Computed values

trigonal HfMoO7Te [#156]
functional: r2SCAN
magnetic moment: 0.00 μ_B/atom

CaBe2Si2 [I4/mmm], no spin
functional: r2SCAN
shear modulus: 33 GPa
E-modulus: 88 GPa

orthorhombic FeLiMnO3 [#21]
functional: PBE+U
cell volume per atom: 12.2 Å3/atom

Mn4Ni4SnAs3 [I-42m]
functional: r2SCAN
cell volume per atom: 15.2 Å3/atom

tetragonal CaLaSi4 [#119]
functional: r2SCAN
shear modulus: 46 GPa
E-modulus: 114 GPa

MgNi3B2 [P6222]
functional: r2SCAN
magnetic moment: 0.00 μ_B/atom

cubic Mn2PtRu [#225]
functional: r2SCAN
theoretical density: 11.90 g cm⁻³
cohesive energy (E_coh): 4.98 eV atom⁻¹

orthorhombic Lu2O6Te [#18]
functional: HSE06
magnetic moment: 0.00 μ_B/atom